Calculated properties

| compound | method | remark | result |
|---|---|---|---|
| a single H adatom on bare ZrN(100) | r²SCAN+rVV10 | not checked against measurements; the program warned about an electronic state | adsorption energy from the free atom (negative if bound) -2.678 eV |
| a single Ir adatom on Au(100) | DFT-PBEsol | the same calculation in r2SCAN+rVV10 missed its lab check on metal adatoms; the adatom is metastable, as it's lower once it enters or rearranges the surface; functionals disagree on its spin | adsorption energy from the free atom (negative if bound) -5.342 eV |
| isolated Rh atom adsorbed on the basal plane of single-layer 1T-PtSe2 | rev-vdW-DF2 | the same calculation in r2SCAN+rVV10 missed its lab check on metal adatoms | adsorption energy from the free atom (negative if bound) -3.445 eV |
| isolated Pd adatom on clean wurtzite ZnO(10-10) | rev-vdW-DF2 | the same calculation in r2SCAN+rVV10 missed its lab check on metal adatoms | adsorption energy from the free atom (negative if bound) -1.958 eV |
| isolated H atom adsorbed on the basal plane of single-layer 1T-PtS2 | rev-vdW-DF2 | not checked against measurements | adsorption energy from the free atom (negative if bound) -1.564 eV |
| N adatom on Hf(0001) | RPBE | not checked against measurements; the program warned about an electronic state; the slab's magnetism may be an artefact | adsorption energy from the free atom (negative if bound) -7.813 eV |
| isolated cobalt adatom on the (110) surface of tantalum subjected to 1.5% tensile biaxial strain | DFT-PBEsol | the same calculation in r2SCAN+rVV10 missed its lab check on metal adatoms; functionals disagree on its spin | adsorption energy from the free atom (negative if bound) -5.617 eV |
| single adatom of Ge on a one-layer-thick WSe2 sheet | DFT-PBEsol | not checked against measurements | adsorption energy from the free atom (negative if bound) -1.154 eV |
| a single Cl adatom on Ir(110) | r²SCAN+rVV10 | not checked against measurements; the program warned about an electronic state; the slab's magnetism may be an artefact | adsorption energy from the free atom (negative if bound) -3.765 eV |
| single Co adatom on the Mo(110) surface whose outermost layer is one-quarter Pb | DFT-PBEsol | the same calculation in r2SCAN+rVV10 missed its lab check on metal adatoms; the adatom is metastable, as it's lower once it enters or rearranges the surface; the added element's arrangement is assumed | adsorption energy from the free atom (negative if bound) -4.659 eV |
| a single Mg adatom on Fe(100) | RPBE | the same calculation in r2SCAN+rVV10 missed its lab check on metal adatoms | adsorption energy from the free atom (negative if bound) -1.240 eV |
| single W adatom on the Ru(0001) surface whose outermost layer is one-quarter Cr | RPBE | the same calculation in r2SCAN+rVV10 missed its lab check on metal adatoms; the added element's arrangement is assumed | adsorption energy from the free atom (negative if bound) -6.484 eV |
| a single Ag adatom on bare RuAl(110) | RPBE | the same calculation in r2SCAN+rVV10 missed its lab check on metal adatoms | adsorption energy from the free atom (negative if bound) -1.997 eV |
| one Ir atom adsorbed on a monolayer of h-BN | rev-vdW-DF2 | the same calculation in r2SCAN+rVV10 missed its lab check on metal adatoms; functionals disagree on its spin | adsorption energy from the free atom (negative if bound) -1.318 eV |
| a single Au adatom on hydroxylated α-Al2O3(0001), with 15.3 bridging OH per nm² | rev-vdW-DF2 | the same calculation in r2SCAN+rVV10 missed its lab check on metal adatoms | adsorption energy from the free atom (negative if bound) -0.817 eV; adsorption energy from the free atom, in one structure with a surface group's bond to H opened -0.100 eV |
| a single Mn adatom on V(110) | r²SCAN+rVV10 | this method missed its lab check on metal adatoms; functionals disagree on its spin; the slab's magnetism may be an artefact | adsorption energy from the free atom (negative if bound) -3.214 eV |